crystal & case & functional & remark & smallest-magnitude principal component of the Ir-193 HFC tensor [MHz] & intermediate-magnitude principal value of the ¹⁹³Ir hyperfine tensor [MHz] & iridium-193 hyperfine tensor eigenvalue with the largest absolute value [MHz] \\
\hline
rutile titanium dioxide & iridium on the titanium site (Ir_Ti), charge 0, spin 1/2, about C2h symmetry, nucleus: Ir with 6 O at 1.96 to 2.02 Å, part of the defect and with the most spin & DFT-HSE06 & transition-metal guests' couplings missed their lab check; much of the isotropic part may be the PAW potential's error; the PAW potential made test molecules' isotropic parts too large; the orbital term is left out, and may be large; the isotropic part lacks core polarization; in a test radical the isotropic part was over 25% off the all-electron value & -52.3 & -53.2 & -117 \\